Computed values

We ran HSE06 hybrid DFT on CaNi2Ga [P6_3/mmc, #194] and found that its volume per atom is 17.9 A^3/atom.
We ran MACE-MPA-0 (machine-learned potential) on NbIr2Rh [Cmcm, #63] (remark: without LO-TO splitting) and found that its highest phonon wavenumber at q = 0 (without LO–TO splitting) is 206 1/cm.
When ZnPtSn [F-43m, #216] is calculated with DFT (PBEsol), the bulk modulus K is 121 GPa.
When GeO2 (P3121) is measured, the bulk modulus is 30.5 GPa (quartz). We ran r2SCAN meta-GGA on quartz-type germanium dioxide and found that its bulk modulus K is 44 GPa.
When Ti3S4Te2 [P3m1] is calculated with PET-MAD-S 1.6 (machine-learned potential) (remark: doubtful: it includes the strain energy of another functional's geometry), the formation enthalpy is -1.30 eV per atom.
We ran r2SCAN meta-GGA on W3MoGe2Si6 [Pm] (+2% uniaxial strain along [010]) and found that its volume per atom is 14.0 A^3/atom.
When Sc3Cu2Li [P4/mmm, #123] is calculated with DFT (PBEsol), the DOS within ~0.2 eV of EF is 0.852 states/eV per atom, the G_Hill is 30.20 GPa, the Young's modulus E in the Hill approximation is 76.55 GPa, the C11 is 104.3 GPa, the C12 is 54.05 GPa and the C13 is 40.21 GPa.
When CdPb3Se4 [I-42m, #121] is calculated with MS-PBEl (remark: doubtful), the conduction-band effective mass is 0.57 m_0.
We ran HSE06 hybrid DFT on InGaAlSb3 [Cm, #8] (uniaxially strained by -3% along [001]) and found that its longest Sb–neighbour distance in the first coordination sphere is 2.822 angstrom and its average lateral strain is 0.994 %.
When Sc3Hf2N4 [R-3m, #166] (uniaxially strained by +1% along [0001], zero transverse strain) is calculated with r2SCAN meta-GGA, the computed energy gap is 0.00 eV.
We ran DFT (PBEsol) on Rb2AuRhF6 [Fm-3m, #225] and found that its volume per atom is 16.4 A^3/atom.
When Ti4IrNiAl6 [Imm2, #44] is calculated with HSE06 hybrid DFT, the DOS within ~0.4 eV of EF is 0.477 states/eV per atom.
When Nb7Ni [R-3m] (-0.5% uniaxial strain along [11-20]) is calculated with GFN1-xTB (tight binding), the elastic strain energy is 0.088 meV/atom and the uniaxial stress (tension positive) is -0.442 GPa.
We ran PBE0 on Cu2ZnSiTe4 [Fmm2] and found that its photon energy at which the absorption coefficient reaches 10 μm⁻¹ is 2.430 eV, its R at 589 nm is 30.15 %, its n(589 nm) is 3.425, its optical extinction coefficient at a wavelength of 589 nm is 0.185, its n(193 nm) is 2.259 and its optical extinction coefficient at a wavelength of 193 nm is 2.172.
When Ta5V4Co [P4/mmm, #123] is calculated with DFT (PBEsol), the theoretical density is 12.93 g/cc, the average nearest-neighbor distance is 2.682 angstrom, the a is 3.108 angstrom, the c lattice constant is 15.53 angstrom and the avg. NN distance at the V site (8 neighbors) is 2.701 angstrom.
We ran SCAN+rVV10 on dinickel boride (Ni2B) [I4/mcm, #140] (+2.25% [001]/[100] shear strain) and found that its DOS within ~0.2 eV of EF is 0.576 states/eV per atom.
When Rb3ReO4 [Imm2] is calculated with r2SCAN meta-GGA, the median optical transition energy is 7.264 eV.
When Rb2I3BrF2 [Cmcm, #63] (ordered Amm2 structure with 50% unlike-atom pairs) is calculated with PET-MAD-S 1.6+D3(BJ) (machine-learned potential), the volume per atom is 33.0 A^3/atom.
We ran HSE06 hybrid DFT on Au2CuAsO4 [P1] and found that its computed minimum direct band gap is 1.443 eV.
When CoNi3Sn2 [P-3m1, #164] is calculated with HISS, the computed energy gap is 0.00 eV.
We ran DFT-LDA on TiGa12 [Im-3] and found that its DOS within ~0.4 eV of EF is 0.478 states/eV per atom.
When magnesium germanium phosphide (MgGeP2) [I-42d, #122] ((001) plane strained biaxially by +1%) is calculated with SCAN, the conduction-band effective mass is 0.36 m_0.
We ran PBEsol+DMFT on Mo6NiGa [Pm-3, #200] and found that its computed energy gap is 0.00 eV.
We ran DFT-LDA on red lead (Pb3O4) [Pbam, #55] and found that its computed minimum direct band gap is 1.552 eV.